Calculated properties

| Formula | Space group | System | Functional | Computed band gap [eV] | experiment |
|---|---|---|---|---|---|
| In<sub>3</sub>GaSe<sub>3</sub>S | P3m1, No. 156 | +2.4% uniaxial strain along [11-20] | PBE0@PBE | 1.53 | - |
| Mg<sub>4</sub>TeSe<sub>3</sub> | P-43m, No. 215 | - | PBEsol | 2.01 | - |
| La2LuInO6 | R3 | - | PBE+rVV10L | 3.24 | - |
| Ga4TeSe3 | P3m1 | at 1 GPa | HSE06@PBE | 1.08 | - |
| HfZr3O8 | P-42m | - | r2SCAN+rVV10 | 4.67 | - |
| NbO<sub>2</sub> (niobium(IV) oxide) | Pa-3, No. 205 | on the lattice of RuO2 | revPBE | 0.00 | unstrained NbO2 (I41/a): band gap 0.88 eV |
| Bi<sub>4</sub>AsO<sub>4</sub>Br | C2/m, No. 12 | -3% biaxial strain in the (001) plane | PBE | 0.00 | - |
| NaBiTe<sub>2</sub> | R-3m, No. 166 | - | PW91 | 1.09 | - |